First-principles data

Within r2SCAN+rVV10, Ag5AlCl8 (space group I-4m2) is found to have an Al–Cl nearest-neighbor distance of 2.16 Å and an Ag–Cl nearest-neighbor distance of 2.46 Å.

Within r2SCAN meta-GGA, ordered Fe3Ga0.5Al0.5 (space group P4/mmm) is found to have a Fe–Al nearest-neighbor distance of 2.57 Å, a d_NN(Fe–Fe) of 2.57 Å and a Fe–Ga nearest-neighbor distance of 2.57 Å.

PbIn2I2Br2 (space group C2/m) was studied in r2SCAN+rVV10, where its Pb–Br nearest-neighbor distance equals 3.03 Å, its Pb–I nearest-neighbor distance equals 3.21 Å and its In–I nearest-neighbor distance equals 3.28 Å.

Within r2SCAN meta-GGA, Li4PdIrO6 (space group C2) is found to have an Ir–O nearest-neighbor distance of 1.99 Å, a Pd–O nearest-neighbor distance of 2.02 Å and a Li–O nearest-neighbor distance of 2.06 Å.

Li3V(PO4)2 (space group P-1) was studied in r2SCAN+U, where its P–O nearest-neighbor distance equals 1.50 Å, its Li–O nearest-neighbor distance equals 1.90 Å and its V–O nearest-neighbor distance equals 1.97 Å.

Within r2SCAN meta-GGA, Y2IrPd3Ge4 (space group P4mm) is found to have an Ir–Ge nearest-neighbor distance of 2.40 Å, a Pd–Ge nearest-neighbor distance of 2.42 Å, an Y–Pd nearest-neighbor distance of 3.22 Å and an Y–Ge nearest-neighbor distance of 3.23 Å.

Y4N2S3 (space group C2/c) was studied in r2SCAN meta-GGA, where its Y–N nearest-neighbor distance equals 2.20 Å and its Y–S nearest-neighbor distance equals 2.76 Å.

Within r2SCAN meta-GGA, Zn3Ga2Sn (space group C2/m) is found to have a Zn–Ga nearest-neighbor distance of 2.62 Å, a d_NN(Zn–Zn) of 2.68 Å and a Ga–Sn nearest-neighbor distance of 2.91 Å.

Within r2SCAN meta-GGA, LuMg2MnH8 (space group P-3m1) is found to have a Mn–H nearest-neighbor distance of 1.61 Å, a Mg–H nearest-neighbor distance of 1.94 Å and a Lu–H nearest-neighbor distance of 2.26 Å.

CaCePd2P2 (space group P-3m1) was studied in r2SCAN meta-GGA, where its Pd–P nearest-neighbor distance equals 2.41 Å, its Ce–P nearest-neighbor distance equals 3.07 Å and its Ca–Pd nearest-neighbor distance equals 3.09 Å.

Y2Pt9Bi (space group P4/mmm) was studied in r2SCAN meta-GGA, where its d_NN(Pt–Pt) equals 2.88 Å, its Y–Pt nearest-neighbor distance equals 2.88 Å and its Pt–Bi nearest-neighbor distance equals 2.90 Å.

Rh4PtIn5 (space group P4/mmm) was studied in r2SCAN meta-GGA, where its Rh–In nearest-neighbor distance equals 2.77 Å and its Pt–In nearest-neighbor distance equals 2.85 Å.